Simulation summary

* wolfram (Im3̄m, cubic), ordered alloy with selenium at a site fraction x = 1/16 on the tungsten sublattice, neutral W₁₅Se supercell, space group Pm-3m, uniaxial tension along [100], transverse stresses relaxed: r²SCAN length of the most stretched W–W bond at 0% tensile strain 3.175 Å, length of the most stretched W–W bond at 1% tensile strain 3.209 Å, length of the most stretched W–W bond at 2.5% tensile strain 3.260 Å, length of the most stretched W–W bond at 5% tensile strain 3.346 Å, length of the most stretched W–W bond at 7.5% tensile strain 3.432 Å, length of the most stretched W–W bond at 10% tensile strain 3.521 Å